| formula | space group | system | theory | remark | formation enthalpy [eV] |
|---|---|---|---|---|---|
| ScPtGe | Pnma, no. 62 | neutral scandium self-interstitial, 24-atom cell, chemical potentials of the pure elements | SOGGA | doubtful: it includes the strain energy of another functional's geometry | 1.7 |